Simulation summary

Calculations on a short-circuited Pt(111)/Hf0.5Zr0.5O2(111)/Pt(111) capacitor with the film in the ferroelectric Pca2_1 phase (6 cation planes thick, ordered alloy, fcc Pt strained to fit the film, abrupt single-domain model, polarization counted from cubic fluorite, with 1/2 O added and 1/2 H added for each outermost cation at its top interface, polarized away from the top interface) with r2SCAN+rVV10 (remark: not checked against measurements; an electrode reconstructed) yield an out-of-plane polarization at the film center normalized to the bulk value of 78 %.
With r2SCAN+rVV10, we obtain for a short-circuited Mo(110)/Hf0.5Zr0.5O2(001)/Mo(110) capacitor with a polar Pca2_1 film (8 cation planes thick, ordered alloy, bcc Mo strained to fit the film, abrupt single-domain model, polarization relative to cubic fluorite, Ru replacing the metal in the top electrode's first plane, P pointing away from the top interface) (remark: not checked against measurements) an out-of-plane polarization at the film center normalized to the bulk value of 93 %.
With r2SCAN+rVV10, we obtain for a short-circuited Mo(110)/ZrO2(001)/Mo(110) capacitor with a polar Pca2_1 film (8 cation planes thick, bcc Mo strained to fit the film, abrupt single-domain model, polarization counted from cubic fluorite, with 1/2 O added and 1/2 H added for each outermost cation at its top interface, polarized away from the top interface) (remark: not checked against measurements) an out-of-plane polarization at the film center normalized to the bulk value of 102 %.
With r2SCAN+rVV10, we obtain for a wurtzite-type Al0.67Sc0.33N(0001) capacitor with Ti-terminated TiN(111) electrodes at zero bias (8 cation planes thick, ordered alloy with zigzag chains of the rarer cation, rock-salt TiN strained to fit the film, single domain, with Mg in place of all the outermost cations at its top interface, polarized toward the top interface) (remark: not checked against measurements; the electrode is strained by up to 5.6%; an interface reacted) an out-of-plane polarization at the film center normalized to the bulk value of 103 %.